Simulation summary

At the HSE level, cubic LiZn3PN4 (space group #215) shows a calculated energy gap of 3.0 eV. According to r²SCAN, cubic LaYIn2 (space group #225) has a calculated energy gap of 0.0 eV. At the HSE level, KYSe2 (space group R-3m) shows a calculated energy gap of 2.8 eV. At the HSE level, triclinic PO (space group #2) shows a calculated energy gap of 1.8 eV.